DFT results

With HISS, we obtain for C3OSc8Se4 (No. 166) a density of states within about 0.4 eV of the Fermi energy of 0.235 states/eV per atom. With HSE03, we obtain for a substitutional lead impurity at the platinum site (site 2 of 2) in intermetallic Pt3Ni5 (No. 12) (1 in 9) (remark: doubtful: the run may have ended in a false, metastable or unconverged electronic or spin state) a density of states within about 0.4 eV of the Fermi energy of 0.337 states/eV per atom, a degree of spin polarisation around E_F of -21.77 %, a net magnetic moment of the simulation cell (spin only) of 15.79 Bohr magnetons and a largest single-site spin moment (m_max) of 1.191 Bohr magnetons.